In2Rb3Sb3 (space group Cmcm) by r2SCAN+rVV10 => mean Bader basin volume (Rb) 30.1 Å³, mean Bader basin volume (In) 28.2 Å³, mean Bader basin volume (Sb) 47.8 Å³
InRh5Sc2Si2 (space group P4/mbm) by r2SCAN => mean Bader basin volume (Sc) 10.6 Å³, mean Bader basin volume (Rh) 19.5 Å³, mean Bader basin volume (In) 16.5 Å³, mean Bader basin volume (Si) 10.4 Å³
Pd3Pt2 (space group I4/mmm) by r2SCAN => absorption of a small sphere in water (400 to 700 nm) 12 μm²/μm³, absorption of a small sphere in water (700 to 1350 nm) 2.3 μm²/μm³
Sc6InAl (space group P4/mmm) by r2SCAN => mean Bader basin volume (Sc) 16.3 Å³, mean Bader basin volume (In) 39.9 Å³, mean Bader basin volume (Al) 37.3 Å³
CsF12Hg4Na3 (space group Im-3) by r2SCAN => energy above hull 38 meV/atom, cohesive energy 2.94 eV/atom, density 6.35 g/cm³, formation energy with spin-orbit coupling -2.113 eV/atom
As3Co4S5 (space group R3) by r2SCAN => magnetisation 0.068 T, spin polarisation at Fermi level 100 %
Mg2UMoO6 (space group R3) by HSE06 => calculated band gap 2.54 eV
RbPu(AsO4)2 (space group C2/m) by r2SCAN+U => net magnetic moment 0.25 μB per atom
Ni9Zn2Zr (space group R-3m) by r2SCAN => plasma frequency 3.32 eV, rms Fermi velocity 2.49 ×10⁵ m/s, resistivity times mean free path 13.5 ×10⁻¹⁶ Ω m², lowest plasma frequency 2.93 eV, highest plasma frequency 3.49 eV, resistivity times mean free path along best axis 13.0 ×10⁻¹⁶ Ω m²
Ga5La5Zn2 (space group C2/m) by r2SCAN => mean Bader charge (La) 1.26 e, mean Bader charge (Zn) -0.52 e, mean Bader charge (Ga) -1.06 e
MnSiSm (space group P4/nmm) by r2SCAN => field gradient Vzz (Mn) 0.02 ×10²¹ V/m², field gradient Vzz (Si) 0.62 ×10²¹ V/m², field gradient's asymmetry (Si) 0.00
Ba5SbSi2 (space group I4/mcm) by r2SCAN => mean Bader charge (Ba) 1.10 e, mean Bader charge (Si) -1.68 e, mean Bader charge (Sb) -1.97 e
Fe2Ir3 (space group R-3m) by r2SCAN => sizes of spin moments (with spin-orbit coupling, Fe) 3.06 μB
Ca3O8Ta2 (space group I4_1/a) by r2SCAN => shear modulus 62.0 GPa, Young's modulus 161 GPa, Poisson ratio 0.29, density 5.93 g/cm³, hydrostatic bulk modulus 130 GPa, universal anisotropy index 0.08
Ba6La2Co4O15 (space group Cc) by r2SCAN+U => energy above hull 0.0 meV/atom, density 6.07 g/cm³
Nb3V2B6 (space group Cmmm) by r2SCAN => field gradient Vzz (V) -1.55 ×10²¹ V/m², field gradient's asymmetry (V) 0.88, quadrupole coupling size (V) 1.95 MHz, highest NQR line (V) 0.383 MHz